Calculated properties

compound, system, theory, remark, length of the shortest rhodium–rhodium bond [Å], maximum bond distance r_max(Rh–Rh) [Å], distance from surface Rh to the bonded N atom of the adsorbate [Å]
clean Rh(111) surface, "surface Rh atom (bonded to 9 Rh, and to N of the adsorbate; 0.1 Å above the adsorbate-free surface's top heavy atom; one of 2 alike) beside the adsorbed product of the step SiMe3* → SiMe2* + Me* (earlier: SiMe3(NMe2) dissociates at its bond to NMe2), surface coverage 1.01 nm⁻²", r2SCAN+rVV10, the product may have lower forms, 2.60, 2.75, 2.09